First-principles data

Co [Fm-3m], silver impurity atom on the (111) facet, unreconstructed, with the B step (close-packed, with a triangular microfacet), on the vicinal (332) surface with terraces 11.3 Å wide, one Ag per 7.3 Å of step, relative to Ag in place of a top-layer Co atom in the terrace's middle by RPBE on rescaled PBEsol geometries (remark: not checked against measurements) => site energy of the solute embedded in the step edge in place of one cobalt atom -0.54 eV, site energy of the solute embedded in the lower terrace in place of a top-layer cobalt atom at the step foot 0.80 eV, site energy of the solute adsorbed at the step, with a bulk reservoir for the extra cobalt atom -0.60 eV, terrace adatom site energy E_site (bulk reference for the extra host Co atom) -0.32 eV
AlN [F-43m], Ca_Al at the (111) intrinsic stacking fault, charge -1, relative to its site in the bulk on the polar fault's lower-energy side by PBEsol on rescaled r²SCAN geometries (VASP) (remark: not checked against measurements; uncertain by about 0.02 eV from the potential step across the fault) => site energy ΔE in a hexagonal (h) stacking environment, 0.3 Å from the centre of the planar defect towards the cation-terminated face 0.194 eV, relative defect energy ΔE at a hexagonal (h) site 2.2 Å from the fault mid-plane towards the anion-polar face 0.059 eV, relative energy of the site in a cubic-stacked layer 4.7 Å from the fault centre towards the anion-terminated face -0.071 eV
InAs [F-43m], Li interstitial at the (111) intrinsic stacking fault, charge +1, relative to its lowest site in the bulk on the polar fault's lower-energy side by r²SCAN (VASP) (remark: not checked against measurements; uncertain by about 0.005 eV from the potential step across the fault) => defect site energy at a distance of 1.4 Å from the central plane of the fault in the anion-face direction (coordination: 3 As) 0.169 eV, site energy E_site for a position adjacent to 3 As and offset 2.1 Å from the middle of the fault toward the cation-polar face 0.159 eV, defect site energy at a distance of 4.9 Å from the central plane of the fault in the anion-face direction (coordination: 4 As) 0.019 eV, site energy at 4.9 Å from the fault center toward the cation face, next to 4 In and 6 As 0.386 eV, site energy E_site for a position adjacent to 4 As and offset 5.8 Å from the middle of the fault toward the cation-polar face -0.002 eV, site energy at 12.0 Å from the fault center toward the cation face, next to 4 In and 6 As 0.394 eV
Al [Fm-3m], indium impurity atom on the (111) facet, unreconstructed, with the B step (close-packed, with a triangular microfacet), on the vicinal (332) surface with terraces 13.1 Å wide, one In per 8.5 Å of step, relative to In in place of a top-layer Al atom in the terrace's middle by RPBE on rescaled PBEsol geometries (remark: not checked against measurements) => site energy of the solute embedded in the step edge in place of one aluminum atom -0.31 eV, site energy of the solute embedded in the lower terrace in place of a top-layer aluminum atom at the step foot 0.39 eV, site energy of the solute adsorbed at the step, with a bulk reservoir for the extra aluminum atom -0.31 eV, terrace adatom site energy E_site (bulk reference for the extra host Al atom) 0.03 eV
CdSe [P63mc], substitutional Sb solute on the Se site at the (0001) deformation fault (I2), charge -1, relative to its site in the bulk on the polar fault's lower-energy side by HSE06 on r²SCAN geometries (VASP) (remark: not checked against measurements; uncertain by about 0.01 eV from the potential step across the fault) => relative energy of the site in a cubic-stacked layer 0.4 Å from the fault centre towards the anion-terminated face 0.005 eV, site energy ΔE in a cubic stacking environment, 3.1 Å from the centre of the planar defect towards the cation-terminated face -0.009 eV
BP [F-43m], N substituting for P at the (111) coherent twin boundary, a rotation twin, charge 0, relative to its site in the bulk by PBEsol on rescaled r²SCAN geometries (VASP) (remark: not checked against measurements) => site energy ΔE in a hexagonal (h) stacking environment, 1.0 Å from the centre of the planar defect towards the cation-terminated face 0.094 eV, relative energy of the site in a cubic-stacked layer 1.6 Å from the fault centre towards the anion-terminated face 0.016 eV, relative energy of the site in a cubic-stacked layer 4.3 Å from the fault centre towards the anion-terminated face 0.003 eV
Si [Fd-3m], interstitial Li at the coherent twin boundary on (111), charge +1, relative to its lowest site in the bulk by r²SCAN (VASP) (remark: not checked against measurements) => segregation energy at a site with 6 silicon neighbours, 0.0 Å from the fault centre -0.133 eV, segregation energy at a site with 4 silicon neighbours, 2.8 Å from the fault centre -0.014 eV, segregation energy at a site with 4 silicon neighbours, 3.5 Å from the fault centre -0.009 eV, segregation energy at a site with 6 silicon neighbours, 4.7 Å from the fault centre 0.679 eV
Al3Sc [Pm-3m], Si on Sc's site at the antiphase boundary on (111), with a shift of 1/2[1-10], relative to its site in the bulk by PBEsol on rescaled r²SCAN geometries (VASP) (remark: not checked against measurements; the reference site may not be converged) => site energy ΔE with a coordination shell of 11 Al and 1 Sc, 1.2 Å from the central plane of the planar defect -0.936 eV, segregation energy at a site with 12 aluminum neighbours, 3.5 Å from the fault centre -0.255 eV
BAs [F-43m], interstitial Li at the coherent twin boundary on (111), a rotation twin, charge +1, relative to its lowest site in the bulk on the polar fault's lower-energy side by r²SCAN (VASP) (remark: not checked against measurements; uncertain by about 0.005 eV from the potential step across the fault) => site energy at 8.0 Å from the fault center toward the anion face, next to 4 As and 6 B 0.870 eV
GaSb [F-43m], Na_i at a (110) anti-phase boundary (APB), charge +1, relative to its lowest site in the bulk by PBEsol on rescaled r²SCAN geometries (VASP) (remark: not checked against measurements) => site energy ΔE with a coordination shell of 3 Ga and 1 Sb, 1.1 Å from the central plane of the planar defect 0.051 eV, site energy ΔE with a coordination shell of 4 Ga and 6 Sb, 3.2 Å from the central plane of the planar defect -0.048 eV